{"formula": "Rb2Sr2UO6", "sg": "C2/m", "xc": "r²SCAN", "mean Bader charge on rubidium atoms [e]": 0.84, "mean Bader charge on strontium atoms [e]": 1.58, "mean Bader charge on uranium atoms [e]": 2.90, "mean Bader charge on oxygen atoms [e]": -1.29}
{"formula": "Zr3Rh2In3", "sg": "P-62m", "xc": "r²SCAN", "mean Bader charge on zirconium atoms [e]": 1.53, "mean Bader charge on rhodium atoms [e]": -1.63, "mean Bader charge on indium atoms [e]": -0.44}